With r2SCAN, we obtain for a statistically disordered mixed crystal of Sc1.5Lu0.5Si2O7 [#12] an average Lu–O nearest-neighbor distance of 2.21 Å and an average Sc–O nearest-neighbor distance of 2.13 Å.
With r2SCAN, we obtain for a random alloy of Ta0.75Nb0.25ON [P21/c] an average Ta–O nearest-neighbor distance of 2.07 Å, an average Ta–N nearest-neighbor distance of 2.10 Å, an average Nb–O nearest-neighbor distance of 2.09 Å and an average Nb–N nearest-neighbor distance of 2.10 Å.
Calculations on a statistically disordered mixed crystal of Hf0.75Al0.25B2 [#191] with r2SCAN yield an average Al–B nearest-neighbor distance of 2.48 Å and an average Hf–B nearest-neighbor distance of 2.50 Å.
With r2SCAN, we obtain for a statistically disordered mixed crystal of Bi0.125Y0.875VO4 [#141] an average Y–O nearest-neighbor distance of 2.37 Å and an average Bi–O nearest-neighbor distance of 2.43 Å.